Q: What does r²SCAN+D3(BJ)-ATM give for neutral V_Ag in AuAgS4 (gold silver sulfide) [P2/c] (24 atoms per supercell, pure elements as reference)?
A: The formation energy E_f is 0.94 eV.

Task: estimate the SevenNet-0 (machine-learned potential) result for neutral V_Ba in BaScB2O6 [R-3] (40 atoms per supercell, pure elements as reference).
Answer: formation energy E_f 9.60 eV

Q: What does DFT-r2SCAN give for a neutral Ti vacancy in TiMn2Al [Fm-3m] (32-atom cell, from the pure elements) (remark: doubtful)?
A: The formation energy E_f is 2.23 eV.

Task: estimate the DFT-PBEsol result for neutral V_Sn (5-fold site) in intermetallic Ca2Pt4ZnSn3 [P-4m2] (30 atoms per supercell, pure elements as reference).
Answer: formation energy E_f 2.14 eV

Q: What does DFT-r2SCAN give for neutral Sb_Sr (site 1 of 2) in Sr8BiSb5 (strontium bismuth antimonide) [I-4] (28 atoms per supercell, pure elements as reference)?
A: The formation energy E_f is 1.97 eV.

Task: estimate the MACE-MPA-0 (machine-learned potential) result for neutral V_Si in Ta2RuCoSi2 (tantalum ruthenium cobalt silicide) [R-3m] (24 atoms per supercell, pure elements as reference).
Answer: formation energy E_f 1.88 eV

Q: What does DFT (LDA) give for a neutral Mn-on-As antisite in RbMnAs [P4/nmm] (24-atom cell, from the pure elements) (remark: doubtful: it includes the strain energy of another functional's geometry)?
A: The formation energy E_f is 4.90 eV.

Task: estimate the DFT-r2SCAN result for neutral S_i in CuBiHfS4 (copper bismuth hafnium sulfide) [Imma] (28 atoms per supercell, pure elements as reference).
Answer: formation energy E_f 1.43 eV

Task: estimate the PET-OMAD-S (machine-learned potential) result for neutral V_Pt (6-fold site) in intermetallic Ba3Pt7Sn2 [C2/m] (36 atoms per supercell, pure elements as reference).
Answer: formation energy E_f 1.91 eV

Task: estimate the SevenNet-0 (machine-learned potential) result for neutral Ga_Al in InGa2AlAs4 (indium gallium aluminum arsenide) [I-4] (32 atoms per supercell, pure elements as reference).
Answer: formation energy E_f 0.37 eV

Q: What does DFT-PBEsol give for a neutral Kr interstitial in UV2O6 [P-31m] (27-atom cell, from the pure elements)?
A: The formation energy E_f is 6.31 eV.

Q: What does DFT-PBEsol give for neutral Cu_i in lutetium fluoride (LuF3) [Pm-3m] (32-atom cell, Lu-rich growth conditions)?
A: The formation energy E_f is 3.91 eV.